Computed values

With PBEsol ΔSCF on r²SCAN+rVV10 geometries, we obtain for a Co atom (in C5H5Co; bonded to 5 C, and to 3 Pt of the surface) of the adsorbed product of the step Co(C5H5)(CO)* → Co(C5H5)* + CO* (earlier: CoCp(CO)2 dissociates at its bond to CO) on bare Pt(111) (coverage 0.94 per nm²) (remark: not checked against measurements; the program warned about the relaxation's electronic state; the product may have lower forms; less sure for a transition metal in a compound) a core-level Co 2p3/2 binding-energy shift (relative to Co bonded to 7 C in gaseous CoCp(CO)2, after adding the adsorbate-free surface's work function) of -2.19 eV. Calculations on the reaction SiH(CH3)3* → SiH(CH3)2* + CH3* on Mo(110) precovered with 5.3 Br per nm² (1.12 nm² cell) with optB88-vdW//rev-vdW-DF2 (remark: the same calculation in rev-vdW-DF2 missed its lab check on clean surfaces' barriers; the layer rearranges into a higher form than its reference, and a lower one may exist; only an estimate, as no saddle converged) yield an activation energy from the adsorbed reactant of 0.86 eV. Calculations on S randomly substituted for Ir in Ir (space group No. 225) (concentration of 2.9 per 100 host sites) with PBEsol (remark: not fully relaxed) yield a root mean square deviation (RMSD) of atomic positions from the lattice sites of 0.10 Å and a largest eigenvalue of the strain tensor relative to the volume-matched perfect crystal, in any cell, accurate to within 2 points of 0.1 %. Calculations on WC (space group No. 187) (structure type WC, tensile axis ∥ [2$\bar{1}$$\bar{1}$3], other σ$_{ij}$ = 0) with r2SCAN (remark: past the first instability in r2SCAN) yield a min. W-C distance at max. stress (neighbors defined at zero strain) of 2.15 Å and a largest separation of initially neighbouring tungsten and carbon atoms at the highest stress reached of 2.53 Å. With CCSD(T)//ωB97X-D3(BJ), we obtain for the gas-phase dissociation SiF3(OSiMe3) → SiF2(OSiMe3) + F (remark: not checked against measurements) a dissociation energy at 0 K of 7.13 eV. Calculations on gaseous GaBr2 (name: gallium dibromide) with binary-encounter-Bethe (BEB) theory on G0W0 levels//ωB97X-D3(BJ) (remark: this method missed its lab check) yield a maximum total EI cross section of 11.7 Å². Calculations on the reaction Rh(C2H4)2(acac)* → Rh(C2H4)(acac)* + C2H4* on Rh(211) precovered with 7.9 NH per nm² (1.78 nm² cell, acac: acetylacetonate) with optB88-vdW//rev-vdW-DF2 (remark: the same calculation in rev-vdW-DF2 missed its lab check on clean surfaces' barriers; a lower path, on which other bonds change too, may exist) yield an activation energy from the adsorbed reactant of 1.69 eV and a transition-state level on the energy profile, with the gas-phase reactant as zero of 0.23 eV. Calculations on a surface O atom (bonded to Si, and to Ga of the adsorbate; 0.4 Å below the adsorbate-free surface's top heavy atom) beside the adsorbed product of the step O-GaCl2* + Sb(SiMe3)3 → O-GaCl(Sb(SiMe3)2)* + SiMe3Cl (earlier: GaCl3 monomer binds at O-H and loses Cl as HCl) on α-cristobalite SiO2(101) with 4.9 single silanols per nm² (coverage 0.61 per nm²) with r²SCAN on r²SCAN+rVV10 geometries (remark: the product may have lower forms) yield a ground-state partial charge on O from Bader analysis of -1.48 e. Calculations on B at the Σ5 (001) twist grain boundary in fcc Cu (interstitial, 1.56 solute atoms per nm²) with r²SCAN + Landauer transport (remark: this method missed its lab check on pure metals' clean boundaries; the solute changed the boundary's structure; may not be converged) yield an additional specific resistance due to the solute of 0.034 fΩ m², an area-specific resistance of 0.192 fΩ m², an average probability of electron reflection of 17.5 % and an area-normalized Landauer conductance of 0.9129 ×10¹⁵ S/m². With BEEF-vdW on rev-vdW-DF2 geometries, we obtain for an ordered monolayer of the sulfonic acid C18H38O3S (R-SO3H → RSO3* + ½ H2, R = octadecyl) on clean NiAl(110) surface (coverage 4.33 molecules nm⁻², 1 per surface cell) (remark: this kind of calculation missed its lab check; such changes were mostly too negative) an overlayer-induced change in work function ΔW of -1.32 eV. Calculations on CH$_3$CCH$_2$* → CH$_2$CCH$_2$* + H* on η2-CuAl(001) (Al/Cu-terminated, axis convention b < c < a) with harmonic transition-state theory on optB88-vdW//rev-vdW-DF2 (remark: the same calculation in rev-vdW-DF2 missed its lab check on barriers) yield a log10 of the forward rate coefficient in s⁻¹ at 200 °C of 5.9, a log10 of the forward rate coefficient in s⁻¹ at 300 °C of 7.0, a log10 of the forward rate coefficient in s⁻¹ at 400 °C of 7.8 and a log₁₀(k_−1/s⁻¹), reverse step, per site with θ = 1 for each reacting adsorbate, T = 300 °C of 2.8. Calculations on β-Si3N4(0001) with 6.0 F and 6.0 NH per nm², after adsorbing 5.3 HF per nm² (1.50 nm² cell) with r²SCAN+rVV10 (remark: a rebuilt layer, which a real surface needn't reach) yield a mean Bader charge before the modification, lifted surface Si bonded to 2 F of the added atoms of 3.27 e, a mean Bader charge on the modified surface, lifted Si bonded to 2 added F of 3.34 e, a ⟨d(Si–N)⟩ before modification (unbroken back bonds, lifted surface Si bound to 2 added F) of 1.714 Å and an average length of the intact Si–N back bonds after surface modification (lifted surface Si bonded to 2 added F) of 1.688 Å.